DFT results

Task: estimate the r²SCAN on HSE06 geometries result for a H interstitial in BN (boron nitride) (space group F-43m) (charge 0, spin 1/2, about C3v symmetry, nucleus: B with 4 N at 1.56 to 1.58 Å, 2.59 Å from the atom with the most spin, mean of 6 alike).
Answer: nuclear quadrupole coupling constant of ¹¹B -0.12 MHz and spin density integrated over the atom's Voronoi cell 0.008 electrons